DFT results

compound	symmetry	case	functional	remark	formation energy E$_f$ [eV]
Al$_2$MgS$_2$Se$_2$	I4$_1$md, No. 109	neutral Al vacancy (VAl), 28 atoms per supercell, pure elements as reference	PET-MAD-S 1.6 (machine-learned potential)	-	5.59
Mg2ZnO3	P-3m1	neutral H interstitial, under +3% of biaxial strain in the (0001) plane ({111} on the underlying cubic axes), 24-atom cell, from the pure elements	PET-OMat-S+D3(BJ) (machine-learned potential)	-	2.68
TeSe$_5$	P1, No. 1	neutral Se vacancy (VSe) (site 2 of 5), 30-site supercell, μ_Te at the Te-rich limit	PBE	-	0.93
LiC	Immm, No. 71	neutral Li vacancy (VLi), 32-site supercell, μ_C at the C-rich limit	r2SCAN	doubtful: it includes the strain energy of another functional's geometry	4.29
Pb$_2$SnSi$_3$Ge$_6$	P31m, No. 157	neutral Pb vacancy (VPb), 36 atoms per supercell, pure elements as reference	LDA	doubtful: it includes the strain energy of another functional's geometry	0.82
SnSi$_5$Ge$_6$	Cm, No. 8	neutral Si vacancy (VSi) (site 2 of 5), 36 atoms per supercell, pure elements as reference	PBE	-	2.57
InAlN2	I-42d	neutral Al-on-In antisite, 32-atom cell, from the pure elements	PBEsol+D3(BJ)	doubtful: it includes the strain energy of another functional's geometry	-2.28
PtRh	R$\bar{3}$m, No. 166	neutral O in an interstitial position (O$_{i}$), 32-site supercell, μ_Pt at the Pt-rich limit	optB88-vdW	doubtful: it includes the strain energy of another functional's geometry	2.68
Al$_4$As$_2$PSb	Pm, No. 6	neutral Al antisite on the As site (AlAs) (site 1 of 2), 32 atoms per supercell, pure elements as reference	MACE-MPA-0 (machine-learned potential)	-	2.47
Mg2Sn2As3	R3m	neutral Sn vacancy (3-fold site), 28-atom cell, from the pure elements	PBE	-	0.83
Ga$_8$P$_3$As$_3$Sb$_2$	Pm, No. 6	neutral Ga vacancy (VGa) (site 6 of 8), 32 atoms per supercell, pure elements as reference	PBEsol	doubtful	2.22
LaRh3B2	P6/mmm	neutral La-on-Rh antisite, 36-atom cell, from the pure elements	PET-MAD-S 1.6 (machine-learned potential)	-	3.75
NbSSe	Pm	neutral H interstitial, 36-atom cell, from the pure elements	r2SCAN	doubtful: it includes the strain energy of another functional's geometry	-0.53
NbWTe4	P-6m2	neutral Nb-on-Te antisite (next to 3 W), 24-atom cell, from the pure elements	rev-vdW-DF2	-	2.73
In3GaN3As	P3m1	neutral N vacancy (next to 3 Ga and 1 In), 32-atom cell, from the pure elements	PET-OMat-S (machine-learned potential)	-	1.46
Rb2PdAgF6	I4/mmm	neutral Rb vacancy, 30-atom cell, from the pure elements	PET-MAD-S 1.6 (machine-learned potential)	-	4.10